Calculated properties

We ran r²SCAN on the (10-11) surface of CdMo6Se8 (space group R-3) and found that its meta-GGA (r2SCAN) adsorption energy for *H is 0.18 eV, its ΔE_ads(OH) at the r²SCAN level is 0.117 eV and its atomic hydrogen adsorption energy minus OH adsorption energy from the r²SCAN meta-GGA is 0.06 eV.

When ScHfRh2 (space group Fm-3m, cubic) is calculated with r²SCAN, the mass density is 10.54 g cm⁻³, the crystal binding energy relative to isolated atoms is 6.31 eV/atom and the DOS at EF is 0.782 per eV per atom.